Computed values

Task: estimate the RPBE result for a regular Si-N bond near the interface of nitrided SiO2 on Si(001) (1.5 Å into the amorphous SiO2 from interface 1, total charge 0, reaction: Si-N + H2O → Si-OH + H-N) (remark: one path at one site in one model; not checked against measurements).
Answer: initial-state energy relative to the isolated neutral site and gas-phase H2O 1.23 eV, apparent activation energy relative to the separated neutral site and gas-phase H2O 2.39 eV and FS energy referenced to the separated reactants, neutral site and gas-phase H2O 1.52 eV

Task: estimate the r²SCAN+rVV10 result for O-vacancy defect near the interface between Si4O5N2 and Si(001) (1.9 Å into the amorphous Si4O5N2 from interface 1, total charge 0, reaction: among the atoms of Si-Si + H2O, a step that breaks Si-Si and O-H and forms Si-H and Si-H) (remark: one path at one site in one model; not checked against measurements).
Answer: initial-state energy relative to the isolated neutral site and gas-phase H2O 0.36 eV and FS energy referenced to the separated reactants, neutral site and gas-phase H2O 0.52 eV